Computed values

Q: What does DFT (r2SCAN) give for LiMg₂AgC₆ (space group P1̄)?
A: The formation energy is 0.37 eV/atom.

Task: estimate the DFT-PBE result for HfNb₂Sn (space group P4₂/mmc).
Answer: formation energy -0.15 eV/atom

Q: What does DFT (r2SCAN) give for La₂Co₁₅Ni₂ (space group R3̄m)?
A: The formation energy is 0.00 eV/atom.

Task: estimate the DFT (r2SCAN) result for holmium scandate (space group Cm).
Answer: formation energy -3.86 eV/atom